- nickel(II) tungstate (C2/m, no. 12): r2SCAN+U density of states effective mass for electrons 4.7 m₀, conduction-band effective DOS at room temperature 2.5e+20 per cm³, gap to the next-higher conduction band in the same spin channel 0.03 eV, energy distance to the bottom of the conduction band of opposite spin 0.28 eV, effective mass (holes) 4.5 m₀, hole density-of-states effective mass 5.0 m₀
- SrCoRuAs2 (I-4m2, no. 119): r2SCAN meta-GGA small-sphere absorption in water over the 400–700 nm range 19 μm²/μm³, small-sphere absorption in water over the 700–1350 nm range 6.7 μm²/μm³